{"compound": "rhombohedral Cd2MgTe7Zn4", "space_group": "R3m", "system": "Mg_i^{0}, 42-atom cell, from the pure elements", "method": "DFT (LDA)", "remark": "doubtful: it includes the strain energy of another functional's geometry", "formation energy [eV]": 0.52}
{"compound": "orthorhombic La4Te7", "space_group": "Cmm2", "system": "V_Te^{0} (6-fold site), 33-atom cell, La-rich", "method": "r2SCAN+D3(BJ)-ATM", "remark": "doubtful: it includes the strain energy of another functional's geometry", "formation energy [eV]": -1.10}